First-principles data

[HSE06] (Ca, W) co-doped monoclinic Hf0.5Zr0.5O2 (P21/c) with 6.25% Ca and 6.25% W on the cation sites, fully relaxed, single Hf14Zr14Ca2W2O64 SQS: tr(ε^S)/3 (static, relative) = 19.7, minimum principal static dielectric constant (clamped, constant strain) = 16.2, intermediate principal static κ at fixed strain = 20.7, largest principal low-frequency dielectric constant, clamped (fixed strain) = 22.3
[LDA] monoclinic ZrO2, space group P21/c, doped with zinc (3.12% of cation sites) and containing 1.56% compensating oxygen vacancies, epitaxially strained to the (001) plane of the polar phase at 0% biaxial strain, in its own lowest-energy orientation, single Zr31ZnO63 SQS (remark: not checked against measurements): tr(ε^S)/3 (static, relative) = 19.3, clamped out-of-plane static dielectric constant with the long axis normal to the film and the 2-fold axis in-plane = 16.2, orientationally averaged ε_∞ = 5.27, minimum principal static dielectric constant (clamped, constant strain) = 16.0, intermediate principal static κ at fixed strain = 20.5, largest principal low-frequency dielectric constant, clamped (fixed strain) = 21.4
[PBEsol] rutile TiO2 with 1 Al for Ti and 1 interstitial H in 8 formula units, lowest arrangement found, (101) film clamped to the lattice of IrO2, space group P1, the ideal rutile cell's axes, single domain at 0 K and fixed strain (remark: the same calculation in r2SCAN+rVV10 missed its lab check; for one orientation of the dopants; the cell is polar, so this may be a frozen ferroelectric's response; undoped rutile TiO2 comes out much too soft): directionally averaged static relative permittivity ε_r = 155, static out-of-plane permittivity = 169, static dielectric constant along a = 183, static dielectric constant along b = 112, total (ionic + electronic) dielectric constant in the c direction = 169
[PBEsol] perovskite SrTiO3 with 2 Er for Ti and 1 O vacancy in 4 formula units, lowest arrangement found, stress-free, space group Pm, pseudocubic axes a ≤ b ≤ c, single domain at 0 K and fixed strain (remark: the same calculation in r2SCAN+rVV10 missed its lab check; omits the quantum motion that keeps real SrTiO3 non-polar): directionally averaged static relative permittivity ε_r = 22.2, static dielectric constant along a = 25.9, static dielectric constant along b = 23.1, total (ionic + electronic) dielectric constant in the c direction = 17.5
[LDA] cation-codoped polar orthorhombic HfO2 containing Gd (12.5% of cation sites) and Ta (12.5% of cation sites), fully relaxed, single Hf24Gd4Ta4O64 SQS: tr(ε^S)/3 (static, relative) = 22.9, static relative permittivity ε_r along the long axis a at constant strain = 20.3, ε_22^S (static) = 25.5, static dielectric tensor component ε_33 at fixed strain, with 3 along the polar axis c = 22.7
[PBEsol] orthorhombic Pca2_1 ZrO2 with La and Al on 6.25% and 6.25% of the cation sites and compensating V_O on 3.12% of the O sites, fully relaxed, single Zr28La2Al2O62 SQS (remark: the polar phase is strongly distorted; linear only in small fields): tr(ε^S)/3 (static, relative) = 35.6, static relative permittivity ε_r along the long axis a at constant strain = 23.3, ε_22^S (static) = 32.5, static dielectric tensor component ε_33 at fixed strain, with 3 along the polar axis c = 50.9
[LDA] monoclinic HfO2, space group P21/c, doped with nickel (3.12% of cation sites) and containing 1.56% compensating oxygen vacancies, fully relaxed, single Hf31NiO63 SQS (remark: the gap is narrow, which makes responses unsure): tr(ε^S)/3 (static, relative) = 18.4, minimum principal static dielectric constant (clamped, constant strain) = 14.4, intermediate principal static κ at fixed strain = 19.4, largest principal low-frequency dielectric constant, clamped (fixed strain) = 21.3
[r²SCAN+rVV10] monoclinic Hf0.5Zr0.5O2, space group P21/c, doped with magnesium (6.25% of cation sites) and containing 3.12% compensating oxygen vacancies, fully relaxed, single Hf15Zr15Mg2O62 SQS: tr(ε^S)/3 (static, relative) = 17.6, minimum principal static dielectric constant (clamped, constant strain) = 15.3, intermediate principal static κ at fixed strain = 18.3, largest principal low-frequency dielectric constant, clamped (fixed strain) = 19.3